Calculated properties

Formula & Space group & Theory & Result \\
\hline
Pt15 Sb1 Zn4 & P4/mmm, tetragonal & r2SCAN & unscreened plasma energy of free electrons 3.87 eV; least unscreened plasma energy over polarisations 2.61 eV; lowest plasmon 23.88 eV; plasmonic quality −ε1/ε2 at 633 nm 0.12; sunlight absorbed by an opaque piece 35 %; daylight through a 10 nm film 15 % \\
Hf2 Ir1 Pd1 & C2/m, monoclinic & r2SCAN & unscreened plasma energy of free electrons 3.58 eV; least unscreened plasma energy over polarisations 3.24 eV; lowest plasmon 13.25 eV; sunlight absorbed by an opaque piece 45 %; daylight through a 10 nm film 26 %; width of hyperbolic range 0.00 eV \\
Pt5 Rh1 Sc4 & C2/m, monoclinic & r2SCAN & unscreened plasma energy of free electrons 3.33 eV; least unscreened plasma energy over polarisations 3.25 eV; lowest plasmon 12.09 eV; plasmonic quality −ε1/ε2 at 633 nm 0.05; sunlight absorbed by an opaque piece 42 %; daylight through a 10 nm film 26 % \\
Ca2Pd4Ga5 & Fmmm & r2SCAN & unscreened plasma energy of free electrons 4.43 eV; least unscreened plasma energy over polarisations 3.84 eV; lowest plasmon 12.75 eV; plasmonic quality −ε1/ε2 at 633 nm 0.44; sunlight absorbed by an opaque piece 37 %; daylight through a 10 nm film 35 % \\
As1 Ba1 Bi1 Pt1 & Cmcm, orthorhombic & r2SCAN+rVV10 & unscreened plasma energy of free electrons 3.97 eV; least unscreened plasma energy over polarisations 2.74 eV; lowest plasmon 11.58 eV; sunlight absorbed by an opaque piece 47 %; daylight through a 10 nm film 41 %; width of hyperbolic range 0.00 eV \\
Cu2 Zn1 Zr3 & Fd$\bar{3}$m, cubic & r2SCAN & unscreened plasma energy of free electrons 2.33 eV; lowest plasmon 16.24 eV; plasmonic quality −ε1/ε2 at 633 nm 0.29; sunlight absorbed by an opaque piece 36 %; daylight through a 10 nm film 22 %; mean interband ε2 from 800 to 2500 nm 53 \\
Na3Pd3In2 & P-62m & r2SCAN & unscreened plasma energy of free electrons 4.61 eV; least unscreened plasma energy over polarisations 4.17 eV; lowest plasmon 9.06 eV; plasmonic quality −ε1/ε2 at 633 nm 0.18; sunlight absorbed by an opaque piece 38 %; daylight through a 10 nm film 35 % \\
In1 Pd4 Sn3 Y2 & P$\bar{4}$m2, tetragonal & r2SCAN & unscreened plasma energy of free electrons 4.99 eV; least unscreened plasma energy over polarisations 4.65 eV; lowest plasmon 12.77 eV; plasmonic quality −ε1/ε2 at 633 nm 0.49; sunlight absorbed by an opaque piece 40 %; daylight through a 10 nm film 40 % \\
Mg1 Sc1 Y4 & P4/mmm, tetragonal & r2SCAN & unscreened plasma energy of free electrons 2.53 eV; least unscreened plasma energy over polarisations 1.54 eV; lowest plasmon 11.98 eV; plasmonic quality −ε1/ε2 at 633 nm 0.02; sunlight absorbed by an opaque piece 46 %; daylight through a 10 nm film 30 % \\
Ag2 Au3 Mg2 & C2/m, monoclinic & r2SCAN & unscreened plasma energy of free electrons 6.93 eV; least unscreened plasma energy over polarisations 6.30 eV; plasmonic quality −ε1/ε2 at 633 nm 1.9; sunlight absorbed by an opaque piece 21 %; daylight through a 10 nm film 36 %; width of hyperbolic range 0.00 eV \\
Ir2 Rh1 Ti3 & Cmmm, orthorhombic & r2SCAN & unscreened plasma energy of free electrons 5.30 eV; least unscreened plasma energy over polarisations 4.68 eV; lowest plasmon 13.25 eV; sunlight absorbed by an opaque piece 42 %; daylight through a 10 nm film 16 %; width of hyperbolic range 0.00 eV \\
nickel trialuminide (NiAl$_3$) & P4$_2$/n, tetragonal & r2SCAN & unscreened plasma energy of free electrons 4.14 eV; least unscreened plasma energy over polarisations 3.85 eV; lowest plasmon 17.35 eV; plasmonic quality −ε1/ε2 at 633 nm 0.48; sunlight absorbed by an opaque piece 28 %; daylight through a 10 nm film 16 % \\
In3 La2 Pt4 Si1 & P$\bar{4}$m2, tetragonal & r2SCAN & unscreened plasma energy of free electrons 4.15 eV; least unscreened plasma energy over polarisations 2.96 eV; lowest plasmon 11.80 eV; plasmonic quality −ε1/ε2 at 633 nm 0.31; sunlight absorbed by an opaque piece 40 %; daylight through a 10 nm film 34 % \\
Ba2 Cu1 Ni1 P2 & P$\bar{6}$m2, hexagonal & r2SCAN & unscreened plasma energy of free electrons 3.09 eV; least unscreened plasma energy over polarisations 0.35 eV; lowest plasmon 11.68 eV; sunlight absorbed by an opaque piece 59 %; daylight through a 10 nm film 48 %; width of hyperbolic range 0.34 eV \\
LaPt3Si & P4mm & r2SCAN & unscreened plasma energy of free electrons 4.40 eV; least unscreened plasma energy over polarisations 3.98 eV; lowest plasmon 13.98 eV; plasmonic quality −ε1/ε2 at 633 nm 0.29; sunlight absorbed by an opaque piece 42 %; daylight through a 10 nm film 28 % \\
ordered Nb$_2$W$_{2.5}$Mo$_{0.5}$ & P4/mmm, tetragonal & r2SCAN & unscreened plasma energy of free electrons 7.40 eV; least unscreened plasma energy over polarisations 6.86 eV; lowest plasmon 14.61 eV; plasmonic quality −ε1/ε2 at 633 nm 0.15; sunlight absorbed by an opaque piece 34 %; daylight through a 10 nm film 19 % \\
Au1 Ga6 Sr1 & P4/mmm, tetragonal & r2SCAN & unscreened plasma energy of free electrons 5.67 eV; least unscreened plasma energy over polarisations 3.72 eV; lowest plasmon 13.62 eV; plasmonic quality −ε1/ε2 at 633 nm 0.12; sunlight absorbed by an opaque piece 35 %; daylight through a 10 nm film 22 % \\
Pt3 Ta1 & P6$_3$/mmc, hexagonal & r2SCAN & unscreened plasma energy of free electrons 3.49 eV; least unscreened plasma energy over polarisations 3.38 eV; lowest plasmon 14.01 eV; sunlight absorbed by an opaque piece 45 %; daylight through a 10 nm film 18 %; width of hyperbolic range 0.00 eV \\
Ba1 Mg11 Zn1 & C2/m, monoclinic & r2SCAN & unscreened plasma energy of free electrons 4.11 eV; least unscreened plasma energy over polarisations 3.54 eV; lowest plasmon 10.26 eV; plasmonic quality −ε1/ε2 at 633 nm 1.5; sunlight absorbed by an opaque piece 20 %; daylight through a 10 nm film 22 % \\
Y2AuZn3Al4 & P-4m2 & r2SCAN & unscreened plasma energy of free electrons 4.92 eV; least unscreened plasma energy over polarisations 4.69 eV; lowest plasmon 13.66 eV; sunlight absorbed by an opaque piece 41 %; daylight through a 10 nm film 20 %; width of hyperbolic range 0.00 eV \\
Al3 Co1 Ge2 Nb3 & P$\bar{6}$2m, hexagonal & r2SCAN & unscreened plasma energy of free electrons 2.23 eV; least unscreened plasma energy over polarisations 1.88 eV; lowest plasmon 19.02 eV; sunlight absorbed by an opaque piece 43 %; daylight through a 10 nm film 19 %; width of hyperbolic range 0.00 eV \\
Ag1 Mg1 Pd4 & Cmmm, orthorhombic & r2SCAN & unscreened plasma energy of free electrons 5.55 eV; least unscreened plasma energy over polarisations 5.21 eV; plasmonic quality −ε1/ε2 at 633 nm 0.46; sunlight absorbed by an opaque piece 34 %; daylight through a 10 nm film 29 %; width of hyperbolic range 0.00 eV \\
Cu1 Ga3 Y4 & P4/mmm, tetragonal & r2SCAN & unscreened plasma energy of free electrons 3.41 eV; least unscreened plasma energy over polarisations 3.31 eV; lowest plasmon 13.35 eV; plasmonic quality −ε1/ε2 at 633 nm 0.02; sunlight absorbed by an opaque piece 44 %; daylight through a 10 nm film 21 % \\
Mn1 Nb1 Ru2 & Fm$\bar{3}$m, cubic & r2SCAN & unscreened plasma energy of free electrons 4.06 eV; lowest plasmon 10.25 eV; sunlight absorbed by an opaque piece 40 %; daylight through a 10 nm film 12 %; mean interband ε2 from 800 to 2500 nm 34 \\